DFT results

Task: estimate the r2SCAN meta-GGA result for the (101) surface of V5GaGe2 (space group I4/mcm) (8.5 Å film).
Answer: average DOS within approximately ±0.2 eV of the Fermi level 0.742 states/eV per atom

Task: estimate the r2SCAN+rVV10 result for the (001) surface of Fe2Ge (space group I4/mmm) (11.6 Å film).
Answer: average DOS within approximately ±0.2 eV of the Fermi level 0.709 states/eV per atom, spin polarisation near the Fermi level -45.98 % and largest local spin magnetic moment μ_spin 2.753 μ_B

Q: What does HSE06 hybrid DFT give for FeRh4Si2(0001) surface (space group #166) (13.3 Å film)?
A: The average DOS within approximately ±0.2 eV of the Fermi level is 0.240 states/eV per atom, the spin polarisation near the Fermi level is -12.34 % and the largest local spin magnetic moment μ_spin is 3.595 μ_B.

Task: estimate the r2SCAN-L result for MoPt3Cu2(101) surface (space group #123) (10.7 Å film).
Answer: average DOS within approximately ±0.2 eV of the Fermi level 0.682 states/eV per atom

Q: What does r2SCAN meta-GGA give for AuZn5(10-10) surface (space group #189) (16.5 Å film)?
A: The average DOS within approximately ±0.2 eV of the Fermi level is 0.195 states/eV per atom.

Q: What does mBEEF give for HfTiTa2Ge2(100) surface (space group #107) (5.7 Å film)?
A: The average DOS within approximately ±0.2 eV of the Fermi level is 1.114 states/eV per atom.

Task: estimate the r2SCAN+SOC result for Ca4PdIn(001) surface (space group #15) (8.4 Å film).
Answer: average DOS within approximately ±0.2 eV of the Fermi level 0.612 states/eV per atom

Q: What does DFT-LDA give for Ti5CN4(001) surface (space group #139) (10.6 Å film)?
A: The average DOS within approximately ±0.2 eV of the Fermi level is 0.537 states/eV per atom.

Task: estimate the GGA-PBEsol result for Y2SnC(10-10) surface (space group #194) (6.2 Å film).
Answer: average DOS within approximately ±0.2 eV of the Fermi level 0.814 states/eV per atom

Task: estimate the rVV10 result for a two-dimensional (2D) nanosheet of RuTlOCl4 (space group #12) (2 layers).
Answer: average DOS within approximately ±0.2 eV of the Fermi level 0.472 states/eV per atom

Q: What does rev-vdW-DF2 give for Sr2MgZn(110) surface (space group #123) (11.0 Å film) (remark: doubtful)?
A: The average DOS within approximately ±0.2 eV of the Fermi level is 0.932 states/eV per atom.

Q: What does v2-sregTM give for Hf3NbCN2(010) surface (space group #44) (11.3 Å film)?
A: The average DOS within approximately ±0.2 eV of the Fermi level is 0.478 states/eV per atom.

Q: What does HSE06 hybrid DFT give for the (101) surface of Nb5IrRh4 (space group P4/mmm) (11.2 Å film)?
A: The average DOS within approximately ±0.2 eV of the Fermi level is 0.569 states/eV per atom.

Q: What does r2SCAN+SOC give for CaLaS2 (space group #123)?
A: The average DOS within approximately ±0.2 eV of the Fermi level is 0.306 states/eV per atom and the average electron speed at the Fermi level is 7.510 10⁵ m/s.

Task: estimate the HSE06 hybrid DFT result for FeCo3Pd2(11-20) surface (space group #156) (3.9 Å film).
Answer: average DOS within approximately ±0.2 eV of the Fermi level 0.212 states/eV per atom and largest local spin magnetic moment μ_spin 3.391 μ_B

Task: estimate the DFT-LDA result for HfZrC(11-20) surface (space group #156) (8.2 Å film).
Answer: average DOS within approximately ±0.2 eV of the Fermi level 0.950 states/eV per atom

Task: estimate the r2SCAN+SOC result for Mg2PdBi(110) surface (space group #123) (9.3 Å film) (remark: doubtful).
Answer: average DOS within approximately ±0.2 eV of the Fermi level 0.403 states/eV per atom

Task: estimate the r2SCAN meta-GGA result for SrMg2Pt (space group #63).
Answer: average DOS within approximately ±0.2 eV of the Fermi level 0.533 states/eV per atom

Task: estimate the DFT-LDA result for Bi2AsTe(10-10) surface (space group #166) (6.5 Å film) (remark: doubtful).
Answer: average DOS within approximately ±0.2 eV of the Fermi level 0.459 states/eV per atom

Q: What does HSE06 hybrid DFT give for Ti3Cu4Al2(11-20) surface (space group #164) (6.4 Å film)?
A: The average DOS within approximately ±0.2 eV of the Fermi level is 0.300 states/eV per atom, the spin polarisation near the Fermi level is -3.88 % and the largest local spin magnetic moment μ_spin is 1.159 μ_B.

Task: estimate the HSE06 hybrid DFT result for La4Cu2O(100) surface (space group #139) (4.9 Å film).
Answer: average DOS within approximately ±0.2 eV of the Fermi level 0.986 states/eV per atom

Q: What does r2SCAN+SOC give for La2PdAl2(110) surface (space group #12) (8.4 Å film)?
A: The average DOS within approximately ±0.2 eV of the Fermi level is 0.749 states/eV per atom.

Task: estimate the BEEF-vdW result for Nb4VRu(110) surface (space group #123) (11.2 Å film) (remark: doubtful).
Answer: average DOS within approximately ±0.2 eV of the Fermi level 1.070 states/eV per atom

Task: estimate the r2SCAN meta-GGA result for Co2ZnSn4(10-11) surface (space group #166) (10.8 Å film).
Answer: average DOS within approximately ±0.2 eV of the Fermi level 0.653 states/eV per atom